Calculated properties

Within DFT-r2SCAN, Ca₂HfO₄ (space group Pbam) is found to have a wavenumber of the most intense infrared band of 290 cm-1, an intensity of the strongest IR band of 1813 km/mol, an IR intensity summed over all modes of 5645 km/mol and an ω_LO,max of 644 cm-1.

Within r2SCAN and r2SCAN+rVV10, Zn₃TeSe₂ (space group Cc) (remark: signs depend on the cell's orientation) is found to have a linear electrooptic coefficient r33 (electronic only) of 2.91 pm/V, a linear electrooptic coefficient r21 (electronic only) of 2.08 pm/V, a linear electrooptic coefficient r62 (electronic only) of 2.07 pm/V, a linear electrooptic coefficient r11 (electronic only) of -2.03 pm/V, a linear electrooptic coefficient r42 (electronic only) of -1.46 pm/V and a linear electrooptic coefficient r23 (electronic only) of -1.47 pm/V.

Within r2SCAN+U and HSE06, NbVO₄ (space group P2/c) is found to have a static dielectric constant of 25.7.

Within r2SCAN + SOC, K₂NaInAs₂ (space group Ibam) (remark: The undoped crystal's own electrons and holes change the coefficient by 10 μV/K or more up to 10¹⁸ per cm³ at 900 K, and the second set's often at heavier doping and lower temperature too. Those values hang on the gap, and on giving electrons and holes the same relaxation time. r2SCAN usually makes a gap too narrow. HSE06 gives these bands a gap of 1.37 eV) is found to have a S_a (undoped, 900 K) of -511 μV/K, a thermopower S (undoped, b direction, 900 K) of -701 μV/K and a Seebeck coefficient S_c of the undoped material at 900 K of -578 μV/K.